Compound & Space group & Method & Result \\
\hline
RbSmS2 & R-3m & r2SCAN+rVV10 & mean on site force constant (Rb) 39 N/m; mean on site force constant (Sm) 131 N/m; mean on site force constant (S) 91 N/m \\
TmPdSn & P6̄2m & r2SCAN & rms displacement along one axis at 298 K (Tm) 0.085 Å; rms displacement along one axis at 298 K (Pd) 0.089 Å; rms displacement along one axis at 298 K (Sn) 0.079 Å \\